| Compound | Case | Theory | Remark | Result |
|---|---|---|---|---|
| amorphous HfO2 with 6.7 F per nm² | tricarbonyl(trimethylenemethane)ruthenium adsorbed on a full inhibitor layer of butanethiol (bound by BuSH + F* → C4H9S* + HF; 4.2 per nm²), less one molecule per cell,, 1.19 nm² cell | r2SCAN+rVV10 | not checked against measurements; one patch of a glass that a learned potential made; the slab has a lower form | adsorption energy for molecular (undissociated) adsorption, negative if favourable -0.78 eV |
| Ru(0001)-(2×2)-O (0.25 ML, hcp sites) | reaction HfCp(NMe2)3 → Hf(C5H5)(NMe2)2* + NMe2* (HfCp(NMe2)3 = (cyclopentadienyl)tris(dimethylamido)hafnium), 10 Pa gas pressure, 1.01 nm² cell | transition-state theory on r2SCAN+rVV10 | this method missed its lab check on sticking probabilities; crowded by its periodic images; the adsorbed molecule has a nearly broken bond; the product can fall back, so it assumes a further step that takes 1 s | log10 of the net rate per site in s⁻¹ at 150 °C, ignoring competing reactions 4.1; log10 of the net rate per site in s⁻¹ at 250 °C, ignoring competing reactions 4.1; log10 of the net rate per site in s⁻¹ at 350 °C, ignoring competing reactions 3.8; log10 of the net rate per site in s⁻¹ at 450 °C, ignoring competing reactions 1.2 |
| clean (110) surface of tungsten | reaction Mo(C6H6)2 → C12H11Mo* + H* (by C-H scission) at a full inhibitor layer of aniline (bound by aniline → C6H6N* + ½ H2; 2.7 per nm²), less one molecule per cell,, cell footprint 1.48 nm² | rev-vdW-DF2//r2SCAN+rVV10 | not checked against measurements; a spectator ligand has slipped on or left its metal; a structure isn't fully relaxed; an unconfirmed saddle; other bonds change too | apparent activation energy relative to the separated reactants -1.31 eV; change in transition-state energy on inhibition, inhibited minus uninhibited, most favourable site on each surface 1.88 eV |
| TiN (100), bare | MoO2Cl2 adsorbed on a full inhibitor layer of CF3C2H4SH (bound by CF3C2H4SH → C3H4SF3* + ½ H2; 5.6 per nm²), cell footprint 1.78 nm² | r2SCAN+rVV10 | its electronic state is in doubt | nearest-neighbour distance from the molecule's Mo to inhibitor F 3.16 Å; height of the precursor Mo atom above the topmost heavy atom of the undisturbed layer 2.8 Å; net Bader charge of the adsorbed molecule 0.02 e |
| methylated amorphous SiO2 (a model of SiOCH), with 2.8 Si-CH3 and 1.4 OH per nm² | reaction O-H* + Ru(acac)2(CO)2 → O-Ru(acac)(CO)2* + Hacac (Ru(acac)2(CO)2 = bis(acetylacetonato)dicarbonylruthenium) at a full inhibitor layer of acetic acid (bound by AcOH + OH* → C2H3O2* + H2O; 0.7 per nm²), 1.45 nm² cell | ωB97M-V//r2SCAN+rVV10 | not checked against measurements; one patch of a glass that a learned potential made; the slab may have a lower form | energy change of reaction from isolated reactants to adsorbed products 0.40 eV; reaction energy to the fully separated products, referenced to the separated reactants 1.44 eV |
| clean (111) surface of copper | reaction SiH3(NSi2H6) → SiH3* + NSi2H6* at a full inhibitor layer of aniline (bound by aniline → C6H6N* + ½ H2; 5.4 per nm²), less one molecule per cell,, 10 Pa gas pressure, 1.48 nm² cell | transition-state theory on r2SCAN+rVV10 | not checked against measurements; the inhibitors move aside, over an unknown barrier; with estimated vibrations | log10 of the attempt frequency for reaction from the adsorbed state in s⁻¹ at 250 °C 10.0; log10 of the forward rate constant from the adsorbed state (s⁻¹) at 250 °C 1.2 |